Calculated properties

* tetragonal Mn5Si (P4/mmm): PBEsol heat of formation -0.18 eV per atom
* rhombohedral Ga2CuPt4La (11-20) surface (R-3m), 4.2 Å thick layer: r2SCAN average nearest-neighbor distance 2.597 angstrom, geometric slab thickness excluding atomic radii 2.322 angstrom, minimum distance between any two atoms 2.539 angstrom
* tetragonal CdBeGeO4 (I-4): r2SCAN lattice parameter along the a axis 4.827 angstrom, lattice parameter c 7.259 angstrom
* hexagonal ordered W0.5Mo0.5Se0.5Te1.5 (P-6m2), vanadium-for-W substitution (next to 6 Te), substituted fraction x = 1/6: r2SCAN+rVV10 (remark: doubtful: the moment doesn't fit the electron count, so bands are partly filled on this k-mesh) computed energy of the lowest unoccupied state relative to the highest occupied state 0.000 eV
* tetragonal ScRbO2 (110) surface (I-42d), 6.3 Å thick layer: SevenNet-0 (machine-learned potential) surface energy per unit area 0.91 J m-2
* tetragonal Pd2Sc3 (100) surface (P4/mbm), 10.9 Å thick layer: PBEsol mean density of states in a window of roughly ±0.2 eV centred on EF 1.150 states/eV per atom
* monoclinic ordered W0.2Mo0.8SSe (Cm): rev-vdW-DF2 directional harmonic mean hole mass ⟨1/mh*⟩⁻¹ 0.871 m_0
* distorted perovskite HfSrS3 (100) surface, 14.1 Å thick layer: rVV10 conduction band minimum below the vacuum level 4.42 eV
* 21R-SiC (R3m), Na-for-Si substitution (Na_Si) (site 6 of 7), 14.3% Na-doped: r2SCAN+SOC (remark: doubtful: the moment doesn't fit the electron count, so bands are partly filled on this k-mesh) net magnetic moment of the simulation cell (spin only) 0.876 Bohr magnetons, max. atomic spin moment ms 0.270 Bohr magnetons, largest orbital moment magnitude on any atom 0.000 Bohr magnetons
* tetragonal CoIrSrB2 (I-4m2): PBEsol heat of formation -0.45 eV per atom
* orthorhombic GaZn5Mn2 (Pbam), neutral missing Zn atom (V_Zn) (site 3 of 3), 32-site supercell, all Δμ = 0 relative to the elemental phases: LDA (remark: doubtful: it includes the strain energy of another functional's geometry) defect formation energy 2.17 eV
* LiMg3Rh4Zn4 (Cm): r2SCAN+SOC (remark: doubtful: it includes the strain energy of another functional's geometry) heat of formation -0.39 eV per atom